crystal & system & method & remark & thermodynamic charge-state transition energy (+2/+1) measured from the valence band top of 4H-SiC [eV] \\
\hline
O at an interstitial site near the interface between (1-100)-oriented 4H-SiC and its SiO2 overlayer & depth 1.8 Å on the 4H-SiC side of interface 2, 1-C/1-Si bonded at q = +2, 3-fold Si bonded at q = -2 & HISS & one site in one model; one charge is only metastable; the same calculation in HSE06 missed its lab check & -0.45 \\